Computed values

* indium bismuth oxide InBiO₂ (#166): r2SCAN+D3(BJ)-ATM calculated band gap 0.00 eV
* SrCa₂MgAu₄ intermetallic (#166), (101̄0)-oriented surface, 7.2 Å film: r²SCAN surface energy 0.74 J m-2